DFT results

Q: What does GFN1-xTB (tight binding) give for ordered Ga0.5Al0.5P in R3m, no. 160 (+2.4% (0001) biaxial strain)?
A: The volume is 22.7 Å³/atom.

Q: What does r2SCAN give for HfO2 (hafnium dioxide) in P42/nmc, no. 137?
A: The calculated smallest direct gap is 5.288 eV.
As measured, HfO2 (phase not stated) has a smallest direct gap of 5.9 eV.

Q: What does RPBE give for CrTiNbN3 in P-3m1?
A: The net magnetic moment is 0.36 μB/atom.

Q: What does PW91 give for TiNbSi2 in Pmmm, no. 47?
A: The formation energy is -0.42 eV/atom.